Formula	Case	Functional	Remark	Transition level above the valence band top at a hydrostatic volume change of -1.5% (0/-1) [eV]	Transition level above the valence band top at a hydrostatic volume change of +1.5% (0/-1) [eV]	Transition level above the valence band top at -2% biaxial strain in the (001) plane (0/-1) [eV]	Transition level above the valence band top at +2% biaxial strain in the (001) plane (0/-1) [eV]	Transition level above the valence band top at -1% strain under uniaxial stress along [100] in the most favourable orientation (0/-1) [eV]	Transition level above the valence band top at +1% strain under uniaxial stress along [100] in the most favourable orientation (0/-1) [eV]
4H-silicon carbide	silicon monovacancy, minimum-energy configuration at every charge state	HSE06 hybrid DFT	the spin is unsure; not checked against measurements	1.255	1.307	1.152	1.250	1.212	1.270